DFT results

triclinic C9H10ClNO2 [P-1, no. 2]
functional: r2SCAN+rVV10
shear modulus μ: 5.3 GPa
Young's modulus E: 14.2 GPa
lateral contraction ratio ν: 0.35
mass density: 1.52 g/cm^3
bulk modulus: 13.2 GPa
universal anisotropy index A^U: 6.1

rhombohedral BaZrF6 [R-3m, no. 166]
functional: r2SCAN + spin-orbit coupling
r2SCAN+SOC band gap: 7.25 eV

ZrRhPt [P63/mmc]
functional: DFT-r2SCAN
resistivity × MFP, worst axis: 18.5 ×10⁻¹⁶ Ω m²

monoclinic SrF3 [P2_1/m, no. 11]
functional: r2SCAN shifted to the HSE06 gap
calculated offset of the absorption onset above the band gap: 0.01 eV
photon energy hν at the 10 per micron onset of direct absorption: 4.00 eV
α at 589 nm (direct transitions only): 0.00 per μm
ideal solar cell efficiency for a 0.5 μm thick absorber with direct absorption only: 0.0 %

C2H3AgN4 [C2/c]
functional: r2SCAN+rVV10
slope of Eg versus pressure: -49.3 meV/GPa
calculated band gap volume deformation potential: 1.38 eV
calculated logarithmic volume derivative of the minimum direct bandgap: 1.38 eV
bulk modulus: 27.9 GPa

monoclinic TaPd4Cu [C2/m, no. 12]
functional: DFT-r2SCAN
calculated Eg (with SOC): 0.00 eV

monoclinic KErW2O8
functional: DFT-HSE06
remark: 4f levels left out
calculated electronic band gap: 5.12 eV

NaAgC2 [P4/mmm]
functional: DFT-r2SCAN
electric field gradient Vzz at C: -4.74 ×10²¹ V/m²
ηQ(C): 0.00

orthorhombic Nb3V3Sn2 [Pmm2, no. 25]
functional: DFT-r2SCAN
D(EF) with spin-orbit interaction: 0.95 per eV per atom

orthorhombic YSc2P3 [Immm, no. 71]
functional: DFT-r2SCAN
450 nm reflectance: 38 %
550 nm reflectance: 39 %
633 nm reflectance: 40 %
650 nm reflectance: 41 %

Y2Zn17 [R-3m]
functional: DFT-r2SCAN
wavelength of the reflectance dip: 610 nm
reflectance R(λ_dip): 58 %

orthorhombic Y3Bi2Se [Immm, no. 71]
functional: r2SCAN+rVV10
density of states at the Fermi level: 0.33 per eV per atom